r2SCAN meta-GGA predicts that Ge replacing Si (site 3 of 4) in Si4TaTi (Amm2) (5% Ge) has a DOS within ~0.4 eV of EF of 0.381 states/eV per atom.
DFT (PBE) gives CN4Nb4Ti (C2/m) a DOS within ~0.4 eV of EF of 0.420 states/eV per atom.
DFT (PBE) gives GeHfRh (P-62m) a DOS within ~0.4 eV of EF of 0.608 states/eV per atom.
DFT (PBE) gives Sc replacing Y in AlB2-type yttrium diboride (1 in 8) a DOS within ~0.4 eV of EF of 0.329 states/eV per atom.